Calculated properties

Q: What does DD-r2SCAN + one-dimensional multiphonon theory with HSE06 coupling give for the Sn_Ga–V_Ga pair in IGZO (space group No. 10) (ordered cation arrangement, net magnetization 1 μB (q = +1), 2 μB (q = 0), local-minimum rather than ground-state structure for q = +1) (remark: may be a broken-symmetry spin state; one charge is never the lowest (negative U); the spin is unsure; from an extrapolated curve; other routes probably dominate; such values missed their lab check badly, and real capture can be far faster)?
A: The direct multiphonon capture cross-section at 300 K (hole capture at charge 0) is 9.9e-17 cm².

Task: estimate the DD-r2SCAN + one-dimensional multiphonon theory with HSE06 coupling result for P_Si in sinoite (disilicon dinitride oxide) (net magnetization 1 μB (q = 0), 0 μB (q = -1)) (remark: one charge is never the lowest (negative U); it has rearranged away from the named sites; one vibration describes it poorly; such values missed their lab check badly, and real capture can be far faster).
Answer: direct multiphonon capture cross-section at 300 K (electron capture at charge 0) 1.8e-15 cm²

Task: estimate the HISS + one-dimensional multiphonon theory with HSE06 coupling result for Ga on Si's site next to interstitial H in 4H-SiC (space group P63mc) (on the quasi-cubic site of Si, net spin 1 μB at charge -1 and 0 μB at charge -2) (remark: one charge is never the lowest (negative U); the pair isn't bound at some charges; such values missed their lab check badly, and real capture can be far faster).
Answer: direct multiphonon capture cross-section at 300 K (electron capture at charge -1) 2.7e-18 cm²

Task: estimate the r2SCAN + one-dimensional multiphonon theory with HSE06 coupling result for C on O's site in rutile SnO2 (space group P42/mnm) (net spin 0 μB at charge 0 and 1 μB at charge -1) (remark: one charge is never the lowest (negative U); a lower electronic state was found; other routes probably dominate; such values missed their lab check badly, and real capture can be far faster).
Answer: direct multiphonon capture cross-section at 300 K (electron capture at charge 0) 1.7e-19 cm² and direct multiphonon capture cross-section at 300 K (hole capture at charge -1) 1.4e-14 cm²